DFT (PBE) predicts that Pd1 Se1 Te1(11-20) surface (space group P3m1, No. 156) (5.9 Å slab) (remark: doubtful) has a density of states within about 0.2 eV of the Fermi level of 0.297 states/eV per atom.
optB88-vdW predicts that Mo1 Si4 W1(100) surface (space group C2/m, No. 12) (15.7 Å slab) has a density of states within about 0.2 eV of the Fermi level of 0.288 states/eV per atom.
rev-vdW-DF2 predicts that Ge1 Pt2 Si1(010) surface (space group Pmc2_1, No. 26) (6.1 Å slab) has a density of states within about 0.2 eV of the Fermi level of 0.577 states/eV per atom.
PW91 gives Ag2 Co1 Cu1(010) surface (space group C2/m, No. 12) (8.0 Å slab) a density of states within about 0.2 eV of the Fermi level of 0.785 states/eV per atom, a spin polarisation near the Fermi level of -60.05 % and a largest spin moment on one atom of 1.812 μB.
DFT-LDA gives a nanosheet of Cl1 P1 Pb1 Ta1 (space group P3m1, No. 156) (2-layer) a density of states within about 0.2 eV of the Fermi level of 0.353 states/eV per atom.
DFT (PBEsol) gives a nanosheet of S1 Te1 Ti1 (space group P3m1, No. 156) (4-layer) (remark: doubtful) a density of states within about 0.2 eV of the Fermi level of 0.404 states/eV per atom.
DFT (PBE) predicts that a (100) slab of Pd1 Sn1 (about 9 Å thick, with silicon in place of the outermost tin) has a density of states within about 0.2 eV of the Fermi level of 0.462 states/eV per atom.
DFT (PBEsol) gives the (10-10) surface of TaN (space group P-62m) (16.5 Å film) a density of states within about 0.2 eV of the Fermi level of 0.238 states/eV per atom.
DFT (PBEsol) predicts that E-phase TiNiSi(010) surface (7.3 Å slab) has a density of states within about 0.2 eV of the Fermi level of 1.046 states/eV per atom.
r2SCAN+rVV10 predicts that L12 Fe3Ga(111) surface (6.2 Å slab) has a density of states within about 0.2 eV of the Fermi level of 0.650 states/eV per atom, a spin polarisation near the Fermi level of -69.99 % and a largest spin moment on one atom of 2.775 μB.
r2SCAN meta-GGA gives alpha-CTa2 a density of states within about 0.2 eV of the Fermi level of 0.216 states/eV per atom and a mean Fermi velocity of 5.005 10⁵ m/s.
DFT (PBEsol) predicts that Co2 Si2 Ta1 Ti1(100) surface (space group Pmn2_1, No. 31) (7.3 Å slab) has a density of states within about 0.2 eV of the Fermi level of 1.087 states/eV per atom.
DFT (PBE) predicts that a (110) slab of Al2 Cu1 Ir1 (about 8 Å thick, with titanium in place of the outermost aluminum) has a density of states within about 0.2 eV of the Fermi level of 0.645 states/eV per atom and a largest spin moment on one atom of 0.004 μB.
MS2 predicts that a (0001) slab of Rh (about 11 Å thick, with palladium in place of the outermost rhodium) has a density of states within about 0.2 eV of the Fermi level of 1.851 states/eV per atom.
r2SCAN+rVV10 gives anti-NiAs-type NbN(10-10) surface (5.2 Å slab) a density of states within about 0.2 eV of the Fermi level of 0.688 states/eV per atom.
DFT (PBE) gives Pt1 Se1 Te1 (space group P3m1, No. 156) a density of states within about 0.2 eV of the Fermi level of 0.320 states/eV per atom.